Calculated properties

According to derived from VASP (r2SCAN) and from the RPA on formation and cohesion (on r2SCAN's orbitals), NbCu₂ (No. 191) has an absolute difference between the RPA and DFT formation energies of 0.001 eV/atom.
According to derived from our DFT code (r2SCAN) and from the RPA on formation and cohesion (on r2SCAN's orbitals), Sc₃CO₂ (No. 71) has an absolute difference between the RPA and DFT formation energies of 0.04 eV/atom.
At the derived from ABINIT (r2SCAN) and from the RPA on formation and cohesion (on r2SCAN's orbitals) level, L12 HfRh₃ shows an absolute difference between the RPA and DFT formation energies of 0.051 eV/atom.